Simulation summary

| compound | space group | system | functional | computed smallest direct gap [eV] |
|---|---|---|---|---|
| rubidium azide | P4/mmm, tetragonal | on the lattice of KN3 | r²SCAN | 4.247 |
| GaAl4PAs4 | Imm2 | at 6 GPa | TASK | 2.372 |